Simulation summary

| Formula | Symmetry | Case | Theory | Electron affinity [eV] |
|---|---|---|---|---|
| BaCaZnBi2 | Cmc21 | (100)-oriented surface, 9.5 Å film | hybrid DFT (HSE06) | 2.99 |
| Ag2InBS4 | I-4 | (100)-oriented surface, 13.9 Å film | HISS | 3.33 |
| CdZn4Se3Te2 | Imm2 | (010)-oriented surface, 6.3 Å film | DFT-PBEsol | 3.87 |
| ordered Hg0.5Zn0.5Se | Pna21 | (100)-oriented surface, 14.3 Å film | hybrid DFT (HSE06) | 4.51 |
| BaSe2O5 | C2/c | atomically thin sheet, 2 layers | DFT (LDA) | 3.17 |
| RbInPo | Cmcm | (001) surface, 8.3 Å film | TM | 2.83 |
| Rb3HCl2 | P-3m1 | (10-10)-oriented surface, 11.7 Å film | DFT-PBEsol | 0.96 |
| Tl2Te3 | C2/c | (010)-oriented surface, 12.9 Å film | DFT-PBEsol | 4.13 |
| BiTaO4 | Cm | (010)-oriented surface, 5.9 Å film | HISS | 1.95 |
| ordered Cd0.5Zn0.5S | Pmc21 | (010)-oriented surface, 20.6 Å film | DFT-PBEsol | 4.25 |
| Ti2N2O | Cmc21 | (010) surface, 6.0 Å film | DFT-PBEsol | 2.65 |
| CdGaNO | Pca21 | (100) surface, 11.6 Å film | DFT (LDA) | 5.00 |
| InAlTe3 | P21/c | (010)-oriented surface, 12.2 Å film | PBEsol+D3(BJ) | 4.52 |
| WSTe | - | neutral S vacancy in a sheet, 36-atom cell | HISS | 3.95 |
| AcZnPO | P4/nmm | (100)-oriented surface, 18.3 Å film | mBEEF | 2.69 |
| InGaS2Se | Cm | (010) surface, 5.7 Å film | DFT-PBEsol | 4.16 |